Simulation summary

Compound & Case & Method & Remark & ¹¹⁵In C_Q [MHz] \\
\hline
InGaZnO4 (amorphous, quench rate = 3 K/ps) & In atom (bonded to 6 O at 2.05 to 2.56 Å), defect-free, quenched sample 3 & LAK on r2SCAN geometries & such values missed their lab check, which had only other elements; a learned potential made the glass & -379 \\